DFT results

PBEsol+D3(BJ) run on K2MgH4 (space group No. 139), (001) slab, 13.4 Å thin film (remark: doubtful: it includes the strain energy of another functional's geometry) finished: surface energy per unit area = 0.3 J/m2
MACE-MPA-0 (machine-learned potential) run on V3Mo3Al (space group No. 2), (010) slab, 11.3 Å thin film finished: surface energy per unit area = 2.7 J/m2
PBEsol run on CsAuC2 (space group No. 123), (110) slab, 10.0 Å thin film finished: surface energy per unit area = 0.1 J/m2
MACE-MPA-0 (machine-learned potential) run on Ir2Ni (space group No. 71), (010) slab, 12.9 Å thin film finished: surface energy per unit area = 2.6 J/m2
SevenNet-0 (machine-learned potential) run on BaYNO (space group No. 29), (110) slab, 10.9 Å thin film finished: surface energy per unit area = 0.6 J/m2
HSE06 run on HfTi2Al4 (space group No. 139), (101) slab, 8.3 Å thin film (remark: doubtful: it includes the strain energy of another functional's geometry) finished: surface energy per unit area = 1.9 J/m2
r2SCAN run on Ti2Nb3N5 (space group No. 12), (010) slab, 6.5 Å thin film (remark: doubtful: the cell's symmetry or starting geometry may have kept it from a lower structure) finished: surface energy per unit area = 1.5 J/m2
BEEF-vdW run on WRuNiSi3 (space group No. 160), (11-20) slab, 3.9 Å thin film (remark: doubtful: it includes the strain energy of another functional's geometry) finished: surface energy per unit area = 1.8 J/m2